[MACE-MPA-0 (machine-learned potential)] intermetallic CrRhNi2 (space group F222): bulk modulus = 210 GPa
[PET-OMat-S (machine-learned potential)] intermetallic W2CoPtNi2 (space group P4mm): bulk modulus = 234 GPa
[Stillinger-Weber (force field)] ordered HgS0.5Te0.5 (space group I-42d): bulk modulus = 52 GPa
[DFT (PBEsol)] Cu4GeTe5 (space group R-3m): bulk modulus = 80 GPa
[PET-MAD-S 1.6 (machine-learned potential)] Cs2TeCl4Br2 (space group I4/mmm): bulk modulus = 12 GPa
[GFN1-xTB (tight binding)] Ga5NAs4 (space group Imm2): bulk modulus = 61 GPa
[PET-OMat-S (machine-learned potential)] intermetallic V5Mo2 (space group I4/mmm): bulk modulus = 193 GPa
[PET-OMAD-S (machine-learned potential)] intermetallic Sc4RhAg3 (space group P4/mmm): bulk modulus = 96 GPa
[GFN1-xTB (tight binding)] ordered InP0.6As0.4 (space group C2): bulk modulus = 61 GPa
[DFT-LDA] uranium arsenide UAs (space group Pm-3m): bulk modulus = 117 GPa [measured: bulk modulus 121.6 GPa (8-coordinate, high-pressure phase)]
[r2SCAN meta-GGA] Rh5InAl4 (space group P4/mmm): bulk modulus = 201 GPa
[DFT (PBEsol)] cristobalite-like GeSe2 (space group I-42d): bulk modulus = 18 GPa